First-principles data

amorphous InGaZnO4, O atom (bonded to 1 In, 1 Ga and 1 Zn; 3.53 Å from the defect) at an O vacancy holding two H (charge 0; as two H on metals; the missing O was bonded to 2 Ga and 1 Zn; nearest metals Ga at 1.9 Å, Zn at 2.1 Å, Ga at 2.5 Å, Ga at 3.1 Å and Zn at 3.4 Å)
functional: LAK on r²SCAN geometries
remark: such values missed their lab check; a learned potential made the glass
C_Q(¹⁷O): 4.74 MHz